First-principles data

TaNb$_2$C$_3$ (space group No. 155), uniaxial strain ∥ [0001]: -1.5% by DFT (PBEsol) → mean transverse strain ε$_{trans}$ 0.332 %
Al2AsSb (space group R3m), +2% uniaxial strain along [11-20] by DFT (PBE) → mean transverse strain ε$_{trans}$ -0.482 %
Li$_2$SrHfGe$_2$ (space group No. 189), uniaxial strain ∥ [11$\bar{2}$0]: -2.4% by DFT (PBE) → mean transverse strain ε$_{trans}$ 0.484 %
InGaAlN$_3$ (space group No. 156), uniaxial strain ∥ [0001]: +1.2% by DFT (PBEsol) → mean transverse strain ε$_{trans}$ -0.254 %
Sr$_2$H$_3$I (space group No. 164), uniaxial strain ∥ [1$\bar{1}$00]: -1% by DFT (PBE) → mean transverse strain ε$_{trans}$ 0.276 %
TiTaC$_2$ (space group No. 166), uniaxial strain ∥ [1$\bar{1}$00]: +1.6% by DFT (PBEsol) → mean transverse strain ε$_{trans}$ -0.357 %
Li$_2$Mg$_4$CoAu (space group No. 166), uniaxial strain ∥ [0001]: +1.2% by DFT (PBEsol) → mean transverse strain ε$_{trans}$ -0.212 %
ordered Hf$_{0.75}$Zr$_{0.25}$C (space group No. 166), uniaxial strain ∥ [0001]: -0.75% by DFT (PBE) → mean transverse strain ε$_{trans}$ 0.158 %
Li$_8$GeO$_6$ (space group No. 185), uniaxial strain ∥ [1$\bar{1}$00]: -1% by DFT (PBEsol) → mean transverse strain ε$_{trans}$ 0.238 %
hexagonal iron(II) telluride (space group No. 194), uniaxial strain ∥ [0001]: +1% by DFT (PBEsol) → mean transverse strain ε$_{trans}$ -0.321 %
EuGeN$_2$ (space group No. 156), uniaxial strain ∥ [1$\bar{1}$00]: +1.2% by DFT (PBEsol) → mean transverse strain ε$_{trans}$ -0.427 %
ordered Sn$_{0.5}$Ge$_{0.25}$Si$_{0.25}$ (space group No. 160), uniaxial strain ∥ [11$\bar{2}$0]: +2.4% by DFT (PBE) → mean transverse strain ε$_{trans}$ -0.688 %